Ti$_{36}$Al$_{54}$C$_{10}$ (amorphous), melt-quench model, fixed atomic positions by PBEsol + Kubo-Greenwood (remark: the same calculation in r2SCAN missed its lab check on glasses; some light atoms bonded to each other; a learned potential made the glass) -> zero-temperature resistivity 186 μΩ-cm
ZrN (zirconium(III) nitride) [Fm-3m], random substitution of zirconium by aluminum, 5.8 defects per 100 lattice sites, i.e. 12% of the Zr sublattice, static lattice, directionally averaged by r²SCAN + Kubo-Greenwood on PBEsol geometries (remark: not checked against measurements) -> ρ$_{0}$ 27.5 μΩ-cm, residual resistivity per unit defect concentration 4.8 μΩ cm per % of sites
Mo2N [I41/amd], randomly placed O atoms on N sites, 12.0 per 100 lattice sites, or 36% of the N sites, atoms at rest, averaged over directions by LDA + Kubo-Greenwood on PBEsol geometries (remark: not checked against measurements; may be somewhat high, as the method gives the perfect crystal a resistivity too; the perfect host distorts too; even the perfect host changes shape in PBEsol, so it may not keep this structure; a cell changed shape, which a film might not allow) -> ρ$_{0}$ 38.1 μΩ-cm, residual resistivity per unit defect concentration 3.2 μΩ cm per % of sites
VSi2 [P6222], randomly placed V atoms on Si sites, 3.2 per 100 lattice sites, or 5% of the Si sites, atoms at rest, averaged over directions by LDA + Kubo-Greenwood on PBEsol geometries (remark: not checked against measurements; may be somewhat high, as the method gives the perfect crystal a resistivity too; the host has few or slow carriers, so it may be off severalfold) -> ρ$_{0}$ 124 μΩ-cm, residual resistivity per unit defect concentration 39 μΩ cm per % of sites